Simulation summary

compound	space group	theory	computed electronic band gap [eV]
Ir3OsP3Te3Se2	R3	HSE06 hybrid DFT	0.61
ScHfTiN₃	P3m1, trigonal	r2SCAN meta-GGA	0.00
PbLaCuSe3	Pnma	HSE06 hybrid DFT	1.72
Bi₂Ti₃O₉	Cc, monoclinic	r²SCANh	3.41
Cd₄Te₃Se	Pmm2, orthorhombic	HSE06 hybrid DFT	1.39
RbZnBrCl₂	Pnma, orthorhombic	DD-RSH-CAM with spin-orbit coupling	7.14
AgCuB2S4	I-4	HSE06 hybrid DFT	2.91
Zn₃Ga₄N₆	Pnnm, orthorhombic	r2SCAN meta-GGA	0.90
Ag2PdO3	R3c	HSE06 hybrid DFT	1.53
KCaVO₄	P1̄, triclinic	HSE06 hybrid DFT	5.69
Rb₃Ag₂GaS₄	Pna2₁, orthorhombic	HSE06 hybrid DFT	3.07
MgAl₄Te₇	C2, monoclinic	HSEsol	2.32